{"compound": "a-Ge7Sb25Te68 (at.%)", "method": "r2SCAN with HSE06's shift", "remark": "a learned potential made the glass", "refractive index at 1550 nm": 4.872}